Computed values

formula & symmetry & theory & result \\
\hline
Ba3PuSe7 & Imm2 & r²SCAN+rVV10 & spontaneous magnetization 0.14 T \\
Sc-Rh-Bi compound Sc₄RhBi & P2₁/m & r2SCAN meta-GGA & spontaneous magnetization 0.16 T; spin polarisation at the Fermi level 14 % \\
manganese iron sulfide Mn₃FeS₆ & R3̄ & r2SCAN meta-GGA & spontaneous magnetization 0.46 T; spin polarisation at the Fermi level 100 % \\
thallium copper scandium fluoride TlCuScF₆ & C2 & r2SCAN meta-GGA & spontaneous magnetization 0.075 T \\
Pu-Ni-Au compound PuNi₄Au & F4̄3m & r2SCAN meta-GGA & spontaneous magnetization 0.45 T; spin polarisation at the Fermi level 64 % \\
thallium europium molybdenum oxide TlEuMo₂O₈ & Pbcn & r2SCAN meta-GGA & spontaneous magnetization 0.36 T \\
ordered Zr₂.₅Ti₀.₅Pd₂ & P4/mmm & r2SCAN meta-GGA & spontaneous magnetization 0.054 T; spin polarisation at the Fermi level -6 % \\
iron aluminum chromium oxide FeAlCrO₄ & C2/c & r²SCAN+U & spontaneous magnetization 0.16 T \\
tungsten cobalt boride W₃Co₂₀B₆ & Fm3̄m & r2SCAN meta-GGA & spontaneous magnetization 0.84 T; spin polarisation at the Fermi level -44 % \\
cesium magnesium plutonium fluoride CsMgPuF₆ & Imma & r2SCAN meta-GGA & spontaneous magnetization 0.38 T \\
rubidium plutonium telluride RbPuTe₂ & R3̄m & r²SCAN+rVV10 & spontaneous magnetization 0.38 T \\
Ce-In compound Ce₂In & P6₃/mmc & r2SCAN meta-GGA & spontaneous magnetization 0.39 T; spin polarisation at the Fermi level 69 % \\
Cs₃Rb₂(O₂)₄ & C2/m & r²SCAN+rVV10 & spontaneous magnetization 0.11 T; spin polarisation at the Fermi level -100 % \\
radium silver americium selenide RaAgAmSe₃ & Cmcm & r²SCAN+rVV10 & spontaneous magnetization 0.41 T; spin polarisation at the Fermi level 100 % \\
Nb3Fe2 & P4/mmm & r2SCAN meta-GGA & spontaneous magnetization 0.35 T; spin polarisation at the Fermi level 43 % \\
manganese tin oxide Mn₅SnO₁₂ & C2/m & r²SCAN+U+rVV10 & spontaneous magnetization 0.90 T \\